Calculated properties

GGA-PBE gives α-CaF2 a low-frequency dielectric constant of 8. Measurements on it find a static permittivity of 6.8 (fluorite).

GGA-PBE gives LiF a low-frequency dielectric constant of 10. In the lab, LiF (Fm-3m) shows a static permittivity of 9.27 (NaCl structure).

GGA-PBEsol gives InScN2 [#156] (at 9 gigapascals) (remark: doubtful) a low-frequency dielectric constant of 25.

GGA-PBE gives ferroelectric orthorhombic ZrO2 a low-frequency dielectric constant of 29. As measured, ZrO2 (phase not stated) has a static permittivity of 25 (gate dielectric).